{"compound": "O vacancy in the near-interface region of crystalline monoclinic HfO2(001) on amorphous SiO2", "system": "2.5 Å into monoclinic HfO2 from interface 1, site bonded to 4 Hf", "method": "HSE", "remark": "one site in one model; shallow levels aren't counted", "stable charge with the Fermi level at the VBM of monoclinic HfO2 [e]": 2, "stable charge with the Fermi level at the CBM of monoclinic HfO2 [e]": -2}